Computed values

* Si DB with three O nearest neighbours near the Si(001)/SiO2 interface (model #2), 2.6 Å into the amorphous SiO2 from interface 1, Fermi level at the VBM of Si, against H2 molecules: HSE06 (remark: one site in one model; its depth differs with its charge; not checked against measurements) formation energy from the H-passivated site (charge +1) 1.97 eV